Calculated properties

GFN1-xTB (tight binding) gives wurtzite BP [P63mc] (+0.8% uniaxial strain along [11-20]) a lowest zone-center optical phonon frequency (negative if imaginary) of 191.2 1/cm.